Computed values

Sr15Cu8CdO24 (C2) / HSE / theoretical density 5.60 g/cc / energy relative to competing phases 13 meV per atom
Ca3NiMnO6 (R-3c), (11-20) surface / RPBE / E_ad of O using RPBE 2.47 eV / E_ad of Cl using RPBE -0.96 eV / DFT-RPBE ΔΔE_ads(O − Cl) 3.43 eV
titanium tin oxide (Ti3SnO8) (Cmmm) / derived from HSE06, and from the study of self-trapping (r²SCAN, with the carrier's self-interaction removed), with any spin-orbit correction / theoretical energy gap, corrected for any spin-orbit coupling, minus the depth of the self-trapped electron state below the CBM 2.53 eV
vanadium gallium carbide (V5Ga2C3) (R-3m), dilute B impurity / GGA-PBEsol / ΔH_sol(B on C site) 0.12 eV / C-site substitutional solution enthalpy of B at solute saturation 0.97 eV / relaxation volume of B on the C site 1.8 Å³
Ga2MgGeN4 (I-42m), gap: HSE06, wavelength: 589, thickness: 500 / an independent-particle absorption spectrum (r²SCAN, shifted to HSE06's gap) / theoretical offset of the absorption edge above E_g 0.05 eV / refractive index at 589 nm 2.25 / optical birefringence at 589 nm 0.020
nickel zirconium sulfide (NiZr2S4) (Cm), (100)-oriented surface, spin-unpolarized / r²SCAN (remark: may be polar) / E_surf 0.29 J/m^2
Ba17GaCr12S36 (P1), (1-20) surface / r²SCAN (remark: may be polar) / E_surf 0.59 J/m^2
Y2P4O13 (C2/c) / r²SCAN+rVV10 / theoretical density 3.49 g/cc / energy relative to competing phases 21 meV per atom / E_coh 6.08 eV per atom